Computed values

1. monoclinic In6Ga2Sn in C2/m, no. 12: r²SCAN zz component of the Ga electric-field-gradient tensor in its principal axis system 2.66 ×10²¹ V/m², asymmetry parameter of the electric field gradient at Ga 0.61, Ga quadrupolar coupling magnitude 11.0 MHz, frequency of the uppermost Ga NQR line 5.83 MHz, zz component of the Sn electric-field-gradient tensor in its principal axis system -5.11 ×10²¹ V/m², asymmetry parameter of the electric field gradient at Sn 0.83